crystal; space group; theory; mean Bader basin volume (Ta) [Å³]; mean Bader basin volume (Mn) [Å³]; mean Bader basin volume (B) [Å³]
Ta3MnB7; Cmcm; DFT (r2SCAN); 11.8; 8.4; 7.9